Compound	Symmetry	System	Method	Isomer shift against Ir metal (Ir) [mm/s]
MoMnIr2	P4/mmm	193Ir Mössbauer effect	r2SCAN	0.98